Simulation summary

1. a shorted capacitor of tetragonal (P4mm) KNbO3 (001) between TiC(001) electrodes, 17 cation planes thick, ending in KO, rock-salt TiC strained to fit the film, abrupt single-domain model, at the interface that the polarization points toward: r2SCAN+rVV10 (remark: not checked against measurements; the electrode is strained by up to 8.1%) interfacial K–C contact density (K in the film, C in the electrode) 25.4 per nm², min. contact length (film K to electrode C) 3.30 Å, average K(film)–C(electrode) contact distance 3.30 Å